First-principles data

With DFT (r2SCAN), we obtain for IrPt6Zn [C2/m, no. 12] a saturation magnetisation μ_0M_s of 0.075 T and a DOS spin polarization at EF of 6 %.

Calculations on Zr3RuO [Cmcm] with DFT (r2SCAN) yield a mean imaginary dielectric constant ε₂ due to interband transitions at wavelengths of 800 to 2500 nm of 37.

With DFT (r2SCAN), we obtain for CaMgRh2Ge2 [P4mm, no. 99] a colour parameter L* of 74, a CIELAB a* of 0.00, a CIE 1976 b* coordinate of 3 and a C*ab of 3.

With r2SCAN+rVV10, we obtain for Tl2LaPuSe4 [P2/m] a V/N of 30.8 Å³ per atom.

With DFT (r2SCAN), we obtain for Ba2Pd4GeSb3 [P-4m2] a mean net atomic charge of Ba from Bader analysis of 1.29 e, a mean net atomic charge of Pd from Bader analysis of -0.59 e, a mean net atomic charge of Ge from Bader analysis of -0.02 e and a mean net atomic charge of Sb from Bader analysis of -0.07 e.

With DFT (r2SCAN), we obtain for Mg2Pd9Ag [P4/mmm, no. 123] an ε1 at 633 nm of -9.4 and a dielectric loss factor ε″ at 633 nm wavelength of 16.

Calculations on YbCN2 [Pnma, no. 62] with DFT (r2SCAN) yield an E_above_hull of 9 meV per atom, a cohesive energy Ec of 5.76 eV per atom, a theoretical density of 6.43 g cm⁻³ and a formation energy with SOC of -0.939 eV per atom.

With DFT (r2SCAN), we obtain for Al11S16 [P-4m2, no. 115] a colour parameter L* of 46, a CIELAB a* of -1, a CIE 1976 b* coordinate of -6 and a C*ab of 6.